| Compound | Space group | System | Method | Remark | E_surf [J/m²] |
|---|---|---|---|---|---|
| (101̄0)-oriented Nb₂ScB₆ surface | P6/mmm, no. 191 | film 4.6 angstroms in thickness | PET-MAD-S 1.6 (machine-learned potential) | - | 3.69 |
| (101)-oriented SnIn₂Ag₂ surface | P4/mbm, no. 127 | film 7.6 angstroms in thickness | r²SCAN+SOC | doubtful: it includes the strain energy of another functional's geometry | 0.41 |